r2SCAN meta-GGA gives NaPd<sub>3</sub>B [P6/mmm, #191] a theoretical energy gap of 0.00 eV. HSE06 hybrid DFT gives BaThBi2 [Fm-3m] a theoretical energy gap of 0.00 eV. HSE06 hybrid DFT predicts that PbLuAuSe<sub>3</sub> [Cmcm, #63] has a theoretical energy gap of 1.38 eV. r2SCAN meta-GGA predicts that Hf<sub>2</sub>CoRhAs<sub>2</sub> [R3m, #160] has a theoretical energy gap of 1.15 eV.